BEEF-vdW gives Au4FeMnZn2 (P4/mmm, #123) a total magnetic moment per atom of 0.8 μB/atom.

r2SCAN gives the (11-20) surface of BaO6RuV (P312, #149) (10.2 Å film) (remark: not the ground state) a total magnetic moment per atom of 0.1 μB/atom.

r²SCAN+rVV10 predicts that Fe4Rh5Zn (P4/mmm, #123) has a total magnetic moment per atom of 1.8 μB/atom.

r2SCAN predicts that the (110) surface of CrN3TiZr (I4mm, #107) (6.5 Å film) has a total magnetic moment per atom of 0.5 μB/atom.